Simulation summary

PET-OMat-S (machine-learned potential) run on Ca2MgAu4Ga3 (P-4m2) finished: average volume per atom = 21 Å^3/atom
PBEsol run on cubic Cs₂SiH₆ (#225), -2% uniaxial strain along [001] finished: average volume per atom = 16 Å^3/atom
r²SCAN+D4 run on monoclinic C₁₀H₁₀Cl₆IN₂P (#12) finished: me* = 1.22 m₀
HSE12 run on NiIr2Cu21 (P2/m) finished: density of electronic states g(E) within roughly 0.4 eV on either side of the Fermi level = 0.299 states/eV per atom
PBEsol run on cubic RuCuZn₂ (#225) finished: average volume per atom = 13 Å^3/atom
TPSS run on Na2O8IBr (I-4m2) finished: me* = 0.71 m₀
r2SCAN run on InAlPAs (P3m1) finished: transverse acoustic velocity vT in polycrystalline form = 2.971 km s⁻¹, ΘD (elastic) = 340.4 K
SG4 run on TiNiCu2 (P21/m), +1% biaxial strain in the (001) plane finished: calculated band gap = 0.0 eV